DFT (PBEsol) run on trigonal CsH6TiTl [P3m1] (remark: without LO-TO splitting) finished: highest zone-center phonon = 1574 cm-1
CHGNet 0.3.0 (machine-learned potential) run on rhombohedral Si3Sn [R3m] (remark: without LO-TO splitting) finished: highest zone-center phonon = 320 cm-1